Compound, Space group, Functional, RPA formation energy per Na atom [eV]
hexagonal Na3Bi, P63/mmc, derived from the RPA on formation and cohesion (on PBEsol's orbitals), -0.65
KNa2Bi, Fm-3m, derived from the RPA on formation and cohesion (on PBEsol's orbitals), -0.98